DFT results

HSE06 run on tetragonal Mg2Zn4GeO8 [I4/mmm] (remark: doubtful: it includes the strain energy of another functional's geometry) finished: energy of mixing from Mg6GeO8 and Zn6GeO8 in the Fm-3m structure = -2.300 meV/atom
PBE0 run on orthorhombic Mg5ZnGeO8 [Immm] (remark: doubtful: it includes the strain energy of another functional's geometry) finished: energy of mixing from Mg6GeO8 and Zn6GeO8 in the Fm-3m structure = -1.148 meV/atom